When a neutral N interstitial in Nb5Mo5Si6 [P1] (32-atom cell) is calculated with r2SCAN, the density of states within about 0.4 eV of the Fermi level is 0.552 states/eV per atom.
We ran r2SCAN on a neutral calcium antisite on the antimony site (9-fold site) in trigonal CaCu<sub>6</sub>Sb<sub>4</sub> [P3] (33-atom supercell) and found that its density of states within about 0.4 eV of the Fermi level is 0.344 states/eV per atom.
We ran LDA on cubic CaAg [Pm-3m] and found that its density of states within about 0.4 eV of the Fermi level is 0.683 states/eV per atom.
When Ta<sub>4</sub>AlC<sub>3</sub> MAX phase is calculated with rSCAN, the density of states within about 0.4 eV of the Fermi level is 0.312 states/eV per atom.
We ran r2SCAN on neutral hydrogen in an interstitial position in orthorhombic CdSn<sub>7</sub>O<sub>8</sub> [Pmm2] (32-atom supercell) and found that its density of states within about 0.4 eV of the Fermi level is 0.079 states/eV per atom.
When tetragonal La<sub>10</sub>Sn<sub>4</sub>O<sub>3</sub> [I4/mmm] is calculated with r2SCAN, the density of states within about 0.4 eV of the Fermi level is 0.844 states/eV per atom.
When monoclinic Si<sub>8</sub>Ge<sub>3</sub>C<sub>3</sub>Sn<sub>2</sub> [Pm] is calculated with SCAN, the density of states within about 0.4 eV of the Fermi level is 0.103 states/eV per atom.
We ran r2SCAN on orthorhombic NbIr [Pmma] and found that its density of states within about 0.4 eV of the Fermi level is 0.820 states/eV per atom.
When neutral nitrogen in an interstitial position in orthorhombic Au<sub>3</sub>Zn<sub>13</sub> [Amm2] (32-atom supercell) is calculated with PBEsol, the density of states within about 0.4 eV of the Fermi level is 0.265 states/eV per atom.
We ran r2SCAN on rhombohedral Nb<sub>2</sub>Mn<sub>3</sub>Pt [R-3m] and found that its density of states within about 0.4 eV of the Fermi level is 0.953 states/eV per atom.
We ran PBEsol on a neutral nickel vacancy in tetragonal CoNi<sub>2</sub>Zn [I4/mmm] (32-atom supercell) and found that its density of states within about 0.4 eV of the Fermi level is 1.138 states/eV per atom, its spin polarisation near the Fermi level is -59.07 %, its net spin moment of the cell is 18.28 μB and its largest spin moment on one atom is 1.575 μB.
We ran SCAN on zinc on the tin site in cubic IrSn<sub>2</sub> [Fm-3m] (substitution level 1/16) and found that its density of states within about 0.4 eV of the Fermi level is 0.449 states/eV per atom.
We ran r2SCAN on a neutral indium self-interstitial in tetragonal Hf<sub>9</sub>TiIn<sub>2</sub> [P4/mmm] (24-atom supercell) and found that its density of states within about 0.4 eV of the Fermi level is 0.844 states/eV per atom.
When sulfur on the tellurium site in tetragonal Sc<sub>5</sub>SbTe<sub>4</sub> [I4/m] (substitution level 1/12) is calculated with PBEsol, the density of states within about 0.4 eV of the Fermi level is 0.603 states/eV per atom.
When MgV4O10 [Amm2] is calculated with LDA, the density of states within about 0.4 eV of the Fermi level is 0.279 states/eV per atom, the spin polarisation near the Fermi level is 59.47 % and the largest spin moment on one atom is 0.489 μB.
When a neutral lanthanum vacancy (next to 2 Al, 6 Ga and 4 La) in triclinic La<sub>3</sub>Ga<sub>3</sub>Al [P-1] (28-atom supercell) is calculated with PBEsol, the density of states within about 0.4 eV of the Fermi level is 0.648 states/eV per atom.